| Crystal | Symmetry | Method | Remark | Highest optical phonon frequency at Γ [cm^-1] |
|---|---|---|---|---|
| tetragonal Au3Cu2 | I4/mmm | DFT (PBEsol) | without LO-TO splitting | 202 |
| LiTl2GaF6 | P-3m1 | DFT (PBEsol) | without LO-TO splitting | 558 |
| triclinic V2AgO6 | P-1 | DFT (PBEsol) | without LO-TO splitting | 919 |
| hexagonal Ca2Pd6Ge3 | P-62m | DFT (PBEsol) | without LO-TO splitting | 245 |
| Mg2Sn2GeO8 | C2/m | rigid-ion Morse (force field) | without LO-TO splitting | 811 |
| orthorhombic Ni2InTe | Pbcm | DFT (PBEsol) | without LO-TO splitting | 265 |
| In3Ga3S2Te4 | Cm | PET-MAD-S 1.6+D3(BJ) (machine-learned potential) | without LO-TO splitting | 327 |
| tetragonal VCo8 | I4/mmm | MACE-MPA-0 (machine-learned potential) | without LO-TO splitting | 247 |
| Cd4FeOSe4 | I-4 | DFT (PBEsol) | without LO-TO splitting | 388 |
| hexagonal Ti4InSiC2 | P-6m2 | SevenNet-0 (machine-learned potential) | without LO-TO splitting | 541 |
| hexagonal Sc2Co3Ga | P6_3/mmc | DFT (PBEsol) | doubtful: it relaxed to a cell whose proportions differ from the given one's by over 8%; without LO-TO splitting | 317 |
| V5MnRu4 | P4/mmm | DFT (PBEsol) | without LO-TO splitting | 297 |
| TaRhCoZn | F-43m | PET-OMat-S (machine-learned potential) | without LO-TO splitting | 202 |
| MoNi2 | P6/mmm | EAM (force field) | without LO-TO splitting | 259 |
| monoclinic Cs2HOCl | P2_1/m | MACE-MPA-0 (machine-learned potential) | without LO-TO splitting | 3669 |
| Nb3Ge2 | P4/mbm | DFT (PBEsol) | without LO-TO splitting | 295 |
| FeCo3 | P-3m1 | MEAM (force field) | without LO-TO splitting | 284 |
| tetragonal Sr4CaO5 | I4/m | MACE-MPA-0+D3(BJ) (machine-learned potential) | without LO-TO splitting | 367 |
| orthorhombic LaYSc2O6 | Pmn2_1 | DFT (PBEsol) | without LO-TO splitting | 659 |
| CaNiSiGe2 | I4mm | DFT (PBEsol) | without LO-TO splitting | 374 |
| orthorhombic Sc5SbSe4 | Immm | MACE-MPA-0 (machine-learned potential) | without LO-TO splitting | 267 |
| tetragonal Cs4Cl3Br | I4/mmm | DFT (PBEsol) | without LO-TO splitting | 119 |
| orthorhombic In5PAsSb3 | Imm2 | DFT (PBEsol) | without LO-TO splitting | 276 |
| Mo2Zn | P-3m1 | DFT (PBEsol) | without LO-TO splitting | 229 |
| monoclinic KHfO3 | C2/c | SevenNet-l3i5 (machine-learned potential) | without LO-TO splitting | 897 |
| orthorhombic CdSn2S3 | Imm2 | r2SCAN+rVV10 | without LO-TO splitting | 271 |
| rhombohedral Fe4PtNi3 | R3m | PET-OMat-S (machine-learned potential) | without LO-TO splitting | 284 |
| Hf2CSe MAX phase | - | DFT (PBEsol) | without LO-TO splitting | 594 |
| hexagonal Y6FeSn2 | P-62m | PET-OMat-S (machine-learned potential) | without LO-TO splitting | 165 |
| monoclinic Zn3Se2Te | Cc | Stillinger-Weber (force field) | without LO-TO splitting | 324 |
| LaZnPS | R-3m | MACE-MPA-0 (machine-learned potential) | without LO-TO splitting | 296 |
| tetragonal WPt8 | I4/mmm | PET-OMAD-S (machine-learned potential) | without LO-TO splitting | 182 |